DFT results

- PbCdOCl2 (P21/c): r2SCAN shifted to the HSE06 gap n (λ = 589 nm, E nearly ⊥ ab) 2.06, real part of the refractive index for E ∥ b at 589 nm 2.08, 589 nm refractive index along an indicatrix axis inclined at 7° to a 2.09